Calculated properties

formula	space group	system	functional	volume [A^3/atom]
CoSn$_{4}$	Ccce, orthorhombic	-	HSE06 hybrid DFT	21.7
Mg$_{4}$Sn$_{3}$S$_{7}$	Imm2, orthorhombic	under 1.5 GPa	HSE06 hybrid DFT	20.4
AgCuHgGeSe$_{4}$	Aem2, orthorhombic	-	r2SCAN meta-GGA	25.1
YMnFeSi$_{2}$	F222, orthorhombic	chemically ordered, F222	DFT (PBEsol)	14.8
Rb$_{2}$NbSeCl$_{5}$	I4mm, tetragonal	-	PET-MAD-S 1.6 (machine-learned potential)	29.1
Pd$_{4}$Ag$_{3}$Al	I4/mmm, tetragonal	-	DFT (PBEsol)	15.2
La2GaTe	P4/mmm	-	r2SCAN meta-GGA	32.9
inverse perovskite Ti$_{3}$InN	-	-	mBEEF	14.5